DFT results

compound; case; theory; Hirshfeld charge on the As atom [e]; Hirshfeld charge on each methyl ligand [e]; Hirshfeld charge on the trimethylsilyl ligand [e]; Hirshfeld spin population on the As atom; Hirshfeld spin population on each methyl ligand; Hirshfeld spin population on the trimethylsilyl ligand
gaseous AsMe2(SiMe3)⁺; doublet, cation of: dimethyl(trimethylsilyl)arsine; ωB97X-D3(BJ); 0.38; 0.11; 0.40; 0.74; 0.07; 0.12